Calculated properties

At the DFT-PBEsol level, ScAlO3 perovskite (Pnma) shows a heat of formation of -3.36 eV/atom.
At the DFT (r2SCAN) level, VO(BO3) (P3) shows a volume per atom of 18.3 Å^3/atom.
According to VASP (PBEsol), Be-doped GaSb (10^20.68 cm⁻³) grown at 700 °C with an anion share of 0.92 has a log₁₀ of the valence-band hole concentration in cm⁻³ of 20.68.
According to DFT-PBEsol, PrNiH3 (praseodymium nickel hydride) (Cmcm) (compare: mixture) (remark: 4f moments left out) has a highest PBEsol on-site magnetic moment of 0.37 μ_B.
According to DFT (r2SCAN), Zr2Ti5N8 (zirconium titanium nitride) (P-1) has a heat of formation of -1.84 eV/atom.
At the hybrid DFT (HSE06) level, RbGaH2 (rubidium gallium hydride) (Cmcm) shows a theoretical direct gap Eg^dir of 1.65 eV.
According to DFT (r2SCAN), r-boron monosulfide (R-3m) has a volume per atom of 14.5 Å^3/atom.
At the r²SCAN+rVV10 level, intermetallic YNiBi (P4/nmm) shows a magnetization M of 0.00 μ_B/atom.
At the B3LYP-D3(BJ) level, (azetidin-1-yl)(isopropylamino)(methyl)silane at 150 °C shows a transition-state energy on oxide of 0.01 eV and a ΔE of reaction on oxide of -0.77 eV.
According to hybrid DFT (HSE06), Pb2O(SeO4) (C2/m) has a theoretical direct gap Eg^dir of 4.02 eV.
At the DFT (r2SCAN) level, the B2 RhGa(210) surface (Pm-3m) shows an E_surf of 1.52 J/m^2.
According to r²SCAN+rVV10, the Sr3NPo(211) surface (Pm-3m) has an E_surf of 0.41 J/m^2.
According to DFT (r2SCAN), intermetallic DyNiIn (P-62m) has a heat of formation of -0.56 eV/atom.
According to r²SCAN+rVV10, KNa2TaTe4 (potassium sodium tantalum telluride) (I-42m) has a heat of formation of -0.81 eV/atom.
At the B3LYP-D3(BJ) level, HF with O=C(O)CC(F)(F)F, 175 °C, 15000 Pa (remark: the pressure is the additive's, beside 1,000 Pa of HF) shows a saddle-point energy on oxide with the helper molecule of 0.20 eV.
At the VASP (PBE, half hole) level, the Si–Si(NH) dimer bearing HS– (left) and –CH3 (right) groups and subjected to +2% strain shows a ΔBE(Si 2p, right atom) of 0.29 eV.